First-principles data

[r2SCAN+rVV10] bare TiN(100), N atom (in C2H6N; bonded to 2 C, and to Ti of the surface) of the adsorbed product of the step Hf(NMe2)3* → Hf(NMe2)2* + NMe2* (earlier: Hf(NMe2)4 dissociates at its bond to NMe2), coverage 0.86 per nm² (remark: the program warned about the relaxation's electronic state; the product may have lower forms): N-C bond distance = 1.44 Å, N–Ti bond length to the surface = 1.97 Å, vertical offset Δz from the highest non-H atom of the pre-adsorption surface = 2.1 Å